crystal, system, method, charge-state +1 formation energy (EF at the VB maximum) [eV], charge-state -1 formation energy (EF at the VB maximum) [eV]
α-Mg3Sb2, "hydrogen interstitial defect, in the growth environment that most promotes this defect", r2SCAN+rVV10 with HSE06 band edges, 1.59, 1.93